Task: estimate the rev-vdW-DF2 result for HCOOH adsorbed on Ru(0001) precovered with 1.3 cod per nm² (1.59 nm² cell, cod: 1,5-cyclooctadiene).
Answer: net Bader charge on the adsorbate -0.13 e, work function change on adsorption -0.22 eV and highest harmonic wavenumber of the adsorbate 2979 cm-1

Task: estimate the rev-vdW-DF2 result for adsorbed Mo(CH2CHCH2)4 on Mo(110) with preadsorbed NH at 9.1 per nm² (A = 1.75 nm²) (remark: the layer rearranges into a higher form than its reference, and a lower one may exist; the layer has a lower arrangement that the search missed).
Answer: net Bader charge on the adsorbate -1.73 e, work function change on adsorption 0.25 eV and highest harmonic wavenumber of the adsorbate 3087 cm-1